Simulation summary

InGa4As2Sb3 in No. 160 | r²SCAN | formation energy: -0.3 eV per atom